Computed values

| compound | space group | system | method | remark | anisotropic hf constant b(¹⁸¹Ta) (defined by A∥ = a + 2b) [MHz] |
|---|---|---|---|---|---|
| monoclinic HfO2 | P21/c | Sc on Hf's site next to Ta on Hf's site, charge +1, spin 1/2, about C1 symmetry, nucleus: Ta with 7 O at 1.94 to 2.23 Å, part of the defect, 5.35 Å from the atom with the most spin | r²SCAN on HSE06 geometries | transition-metal guests' couplings missed their lab check; the isotropic part lacks core polarization; in a test radical the isotropic part was over 25% off the all-electron value | 0.03 |
| baddeleyite (ZrO2) | - | Ta_Zr–H_i center, charge +1, spin 1/2, about C1 symmetry, nucleus: Ta with 7 O at 2.06 to 2.20 Å and 1 H at 2.36 Å, part of the defect and with the most spin | r²SCAN on HSE06 geometries | transition-metal guests' couplings missed their lab check; this charge is never the stable one; the orbital term is left out, and may be large; the isotropic part lacks core polarization; in a test radical the isotropic part was over 25% off the all-electron value | -51.6 |
| zinc-blende SiGe | F-43m | Ta on Si's site, an ordered alloy, charge -1, spin 1, about Td symmetry, nucleus: Ta with 4 Ge at 2.52 Å, part of the defect and with the most spin | PBEsol on HSE06 geometries | transition-metal guests' couplings missed their lab check; the orbital term is left out, and may be large; the isotropic part lacks core polarization | 0.00 |
| 4H-SiC | - | Ta_Si center, 4H polytype, charge -1, spin 1, on the quasi-cubic site of Si, about C3v symmetry, nucleus: Ta with 5 C at 2.07 to 2.77 Å, part of the defect and with the most spin | HSE06 hybrid DFT | transition-metal guests' couplings missed their lab check; the orbital term is left out, and may be large; the isotropic part lacks core polarization; in a test radical the isotropic part was over 25% off the all-electron value | 14.3 |